Computed values

CH3F adsorbed on Mo(321) | optB88-vdW//rev-vdW-DF2 (remark: the same calculation in rev-vdW-DF2 missed its lab check on binding energies) | adsorption free energy in the harmonic approximation at 200 °C and 10 Pa: 0.51 eV | adsorption free energy in the harmonic approximation at 300 °C and 10 Pa: 0.71 eV | adsorption free energy in the harmonic approximation at 400 °C and 10 Pa: 0.91 eV
adsorbed RuCl3 on Al-terminated RuAl(100) | rev-vdW-DF2 (remark: this method missed its lab check on binding energies; a bond is so stretched that an adsorbate may be little more than its pieces; some starts fell apart, so it may be short-lived) | adsorption free energy in the harmonic approximation at 200 °C and 10 Pa: -4.49 eV | adsorption free energy in the harmonic approximation at 300 °C and 10 Pa: -4.20 eV | adsorption free energy in the harmonic approximation at 400 °C and 10 Pa: -3.92 eV
SiCl3CH3* on Ru(0001) | r²SCAN+rVV10//rev-vdW-DF2 (remark: the same calculation in rev-vdW-DF2 missed its lab check on binding energies) | adsorption free energy in the harmonic approximation at 200 °C and 10 Pa: 0.34 eV | adsorption free energy in the harmonic approximation at 300 °C and 10 Pa: 0.59 eV | adsorption free energy in the harmonic approximation at 400 °C and 10 Pa: 0.82 eV
CH3NCH2 adsorbate on the Al/Ir-terminated IrAl(110) facet | RPBE//rev-vdW-DF2 (remark: the same calculation in rev-vdW-DF2 missed its lab check on binding energies) | adsorption free energy in the harmonic approximation at 200 °C and 10 Pa: 0.76 eV | adsorption free energy in the harmonic approximation at 300 °C and 10 Pa: 1.04 eV | adsorption free energy in the harmonic approximation at 400 °C and 10 Pa: 1.32 eV
ZnCl2* on Rh(111) | rev-vdW-DF2 (remark: this method missed its lab check on binding energies; some starts fell apart, so it may be short-lived) | adsorption free energy in the harmonic approximation at 200 °C and 10 Pa: -0.71 eV | adsorption free energy in the harmonic approximation at 300 °C and 10 Pa: -0.48 eV | adsorption free energy in the harmonic approximation at 400 °C and 10 Pa: -0.25 eV
atomic Cl adsorbed on Al-terminated Al3Ta(110) | r²SCAN+rVV10//rev-vdW-DF2 (remark: the same calculation in rev-vdW-DF2 missed its lab check on binding energies) | adsorption free energy in the harmonic approximation at 200 °C and 10 Pa: -2.94 eV | adsorption free energy in the harmonic approximation at 300 °C and 10 Pa: -2.74 eV | adsorption free energy in the harmonic approximation at 400 °C and 10 Pa: -2.54 eV
CH3I surface species on an MoSi2(112) slab (tetragonal, Si-terminated) | r²SCAN+rVV10//rev-vdW-DF2 (remark: the same calculation in rev-vdW-DF2 missed its lab check on binding energies) | adsorption free energy in the harmonic approximation at 200 °C and 10 Pa: 0.50 eV | adsorption free energy in the harmonic approximation at 300 °C and 10 Pa: 0.72 eV | adsorption free energy in the harmonic approximation at 400 °C and 10 Pa: 0.92 eV
adsorbed TaI3 on Si-terminated TaSi2(10-12) | RPBE//rev-vdW-DF2 (remark: the same calculation in rev-vdW-DF2 missed its lab check on binding energies; the surface itself rearranges) | adsorption free energy in the harmonic approximation at 200 °C and 10 Pa: -1.96 eV | adsorption free energy in the harmonic approximation at 300 °C and 10 Pa: -1.65 eV | adsorption free energy in the harmonic approximation at 400 °C and 10 Pa: -1.34 eV
adsorption system BH2OC(CH3)(CHC(CH3)(O)) on cobalt (0001) | r²SCAN+rVV10//rev-vdW-DF2 (remark: the same calculation in rev-vdW-DF2 missed its lab check on binding energies) | adsorption free energy in the harmonic approximation at 200 °C and 10 Pa: -0.53 eV | adsorption free energy in the harmonic approximation at 300 °C and 10 Pa: -0.22 eV | adsorption free energy in the harmonic approximation at 400 °C and 10 Pa: 0.09 eV
adsorbed HCN on Si-terminated Mo5Si3(110) | r²SCAN+rVV10//rev-vdW-DF2 (remark: the same calculation in rev-vdW-DF2 missed its lab check on binding energies) | adsorption free energy in the harmonic approximation at 200 °C and 10 Pa: -0.54 eV | adsorption free energy in the harmonic approximation at 300 °C and 10 Pa: -0.28 eV | adsorption free energy in the harmonic approximation at 400 °C and 10 Pa: -0.03 eV
adsorbed NbCl3 on Si-terminated NbSi2(10-12) | rev-vdW-DF2 (remark: this method missed its lab check on binding energies; the surface itself rearranges) | adsorption free energy in the harmonic approximation at 200 °C and 10 Pa: -2.83 eV | adsorption free energy in the harmonic approximation at 300 °C and 10 Pa: -2.53 eV | adsorption free energy in the harmonic approximation at 400 °C and 10 Pa: -2.23 eV
AlBr2Cl adsorbed on Al-terminated γ-TiAl(110) | r²SCAN+rVV10//rev-vdW-DF2 (remark: the same calculation in rev-vdW-DF2 missed its lab check on binding energies; the slab's lower magnetic state isn't used) | adsorption free energy in the harmonic approximation at 200 °C and 10 Pa: -0.88 eV | adsorption free energy in the harmonic approximation at 300 °C and 10 Pa: -0.61 eV | adsorption free energy in the harmonic approximation at 400 °C and 10 Pa: -0.35 eV
C2H2 adsorbed on C54-TiSi2(111) with Si termination | optB88-vdW//rev-vdW-DF2 (remark: the same calculation in rev-vdW-DF2 missed its lab check on binding energies) | adsorption free energy in the harmonic approximation at 200 °C and 10 Pa: -1.14 eV | adsorption free energy in the harmonic approximation at 300 °C and 10 Pa: -0.88 eV | adsorption free energy in the harmonic approximation at 400 °C and 10 Pa: -0.62 eV
SiH2I2 adsorbed on Si-terminated CoSi2(111) | r²SCAN+rVV10//rev-vdW-DF2 (remark: the same calculation in rev-vdW-DF2 missed its lab check on binding energies) | adsorption free energy in the harmonic approximation at 200 °C and 10 Pa: 0.76 eV | adsorption free energy in the harmonic approximation at 300 °C and 10 Pa: 1.01 eV | adsorption free energy in the harmonic approximation at 400 °C and 10 Pa: 1.26 eV
C2H4 adsorbed on Si-terminated Mo3Si(110) | r²SCAN+rVV10//rev-vdW-DF2 (remark: the same calculation in rev-vdW-DF2 missed its lab check on binding energies) | adsorption free energy in the harmonic approximation at 200 °C and 10 Pa: 0.35 eV | adsorption free energy in the harmonic approximation at 300 °C and 10 Pa: 0.59 eV | adsorption free energy in the harmonic approximation at 400 °C and 10 Pa: 0.84 eV
SiH2F2 on the Ni/Si-terminated NiSi(010) surface (b < a < c setting) | r²SCAN+rVV10//rev-vdW-DF2 (remark: the same calculation in rev-vdW-DF2 missed its lab check on binding energies) | adsorption free energy in the harmonic approximation at 200 °C and 10 Pa: 0.17 eV | adsorption free energy in the harmonic approximation at 300 °C and 10 Pa: 0.43 eV | adsorption free energy in the harmonic approximation at 400 °C and 10 Pa: 0.68 eV
Al(CH3CH(CH2)CH3)Cl2 adspecies on the (111) surface of Al/Sc-terminated Al3Sc | r²SCAN+rVV10//rev-vdW-DF2 (remark: the same calculation in rev-vdW-DF2 missed its lab check on binding energies) | adsorption free energy in the harmonic approximation at 200 °C and 10 Pa: -0.60 eV | adsorption free energy in the harmonic approximation at 300 °C and 10 Pa: -0.32 eV | adsorption free energy in the harmonic approximation at 400 °C and 10 Pa: -0.05 eV
SiFI3 adsorbed on Si-terminated MnP-type RhSi(011) (axes b < a < c) | r²SCAN+rVV10//rev-vdW-DF2 (remark: the same calculation in rev-vdW-DF2 missed its lab check on binding energies; some starts fell apart, so it may be short-lived) | adsorption free energy in the harmonic approximation at 200 °C and 10 Pa: 0.42 eV | adsorption free energy in the harmonic approximation at 300 °C and 10 Pa: 0.68 eV | adsorption free energy in the harmonic approximation at 400 °C and 10 Pa: 0.94 eV
SiF(CH3)3 adsorbed on Ir(111) | rev-vdW-DF2 (remark: this method missed its lab check on binding energies) | adsorption free energy in the harmonic approximation at 200 °C and 10 Pa: 0.67 eV | adsorption free energy in the harmonic approximation at 300 °C and 10 Pa: 0.89 eV | adsorption free energy in the harmonic approximation at 400 °C and 10 Pa: 1.11 eV
SiCl3F adsorbed on Si-terminated IrSi(011) (axes b < a < c) | optB88-vdW//rev-vdW-DF2 (remark: the same calculation in rev-vdW-DF2 missed its lab check on binding energies) | adsorption free energy in the harmonic approximation at 200 °C and 10 Pa: 0.68 eV | adsorption free energy in the harmonic approximation at 300 °C and 10 Pa: 0.92 eV | adsorption free energy in the harmonic approximation at 400 °C and 10 Pa: 1.15 eV
CH3CHCH2* on Ni(111) | rev-vdW-DF2 (remark: this method missed its lab check on binding energies) | adsorption free energy in the harmonic approximation at 200 °C and 10 Pa: 0.16 eV | adsorption free energy in the harmonic approximation at 300 °C and 10 Pa: 0.42 eV | adsorption free energy in the harmonic approximation at 400 °C and 10 Pa: 0.68 eV
C2H2 adsorbed on Si-terminated TiSi(210) (axes b < c < a) | rev-vdW-DF2 (remark: this method missed its lab check on binding energies) | adsorption free energy in the harmonic approximation at 200 °C and 10 Pa: -1.30 eV | adsorption free energy in the harmonic approximation at 300 °C and 10 Pa: -1.04 eV | adsorption free energy in the harmonic approximation at 400 °C and 10 Pa: -0.78 eV
SiBr3I adsorbed on Si-terminated ZrSi2(021) (axes c < a < b) | rev-vdW-DF2 (remark: this method missed its lab check on binding energies) | adsorption free energy in the harmonic approximation at 200 °C and 10 Pa: 0.54 eV | adsorption free energy in the harmonic approximation at 300 °C and 10 Pa: 0.80 eV | adsorption free energy in the harmonic approximation at 400 °C and 10 Pa: 1.06 eV
CH4 adsorbate on the Al/Rh-terminated RhAl(110) facet | r²SCAN+rVV10//rev-vdW-DF2 (remark: the same calculation in rev-vdW-DF2 missed its lab check on binding energies) | adsorption free energy in the harmonic approximation at 200 °C and 10 Pa: 0.64 eV | adsorption free energy in the harmonic approximation at 300 °C and 10 Pa: 0.79 eV | adsorption free energy in the harmonic approximation at 400 °C and 10 Pa: 0.93 eV
CH3I* on W(110) | r²SCAN+rVV10//rev-vdW-DF2 (remark: the same calculation in rev-vdW-DF2 missed its lab check on binding energies) | adsorption free energy in the harmonic approximation at 200 °C and 10 Pa: -0.30 eV | adsorption free energy in the harmonic approximation at 300 °C and 10 Pa: -0.07 eV | adsorption free energy in the harmonic approximation at 400 °C and 10 Pa: 0.15 eV
SiI4 adsorbate on the Co/Si-terminated CoSi(100) facet | r²SCAN+rVV10//rev-vdW-DF2 (remark: the same calculation in rev-vdW-DF2 missed its lab check on binding energies; an adsorbate has partly split; the slab's lower magnetic state isn't used) | adsorption free energy in the harmonic approximation at 200 °C and 10 Pa: -2.24 eV | adsorption free energy in the harmonic approximation at 300 °C and 10 Pa: -1.99 eV | adsorption free energy in the harmonic approximation at 400 °C and 10 Pa: -1.73 eV
AlI3 adsorbed on Cu(111) | rev-vdW-DF2 (remark: this method missed its lab check on binding energies) | adsorption free energy in the harmonic approximation at 200 °C and 10 Pa: -1.07 eV | adsorption free energy in the harmonic approximation at 300 °C and 10 Pa: -0.81 eV | adsorption free energy in the harmonic approximation at 400 °C and 10 Pa: -0.56 eV
SiH3CH2CHCH2 adsorbed on Si-terminated PtSi(011) (axes b < a < c) | rev-vdW-DF2 (remark: this method missed its lab check on binding energies) | adsorption free energy in the harmonic approximation at 200 °C and 10 Pa: -0.29 eV | adsorption free energy in the harmonic approximation at 300 °C and 10 Pa: 0.00 eV | adsorption free energy in the harmonic approximation at 400 °C and 10 Pa: 0.28 eV
adsorbed SiHCl3 on Si-terminated NiSi2(111) | rev-vdW-DF2 (remark: this method missed its lab check on binding energies) | adsorption free energy in the harmonic approximation at 200 °C and 10 Pa: 0.80 eV | adsorption free energy in the harmonic approximation at 300 °C and 10 Pa: 1.03 eV | adsorption free energy in the harmonic approximation at 400 °C and 10 Pa: 1.26 eV